Computed values

compound & symmetry & method & magnetization M [μ_B/atom] \\
\hline
Pt$_{2}$Sr$_{5}$Zn$_{5}$ & Cmcm & DFT-r2SCAN & 0.00 \\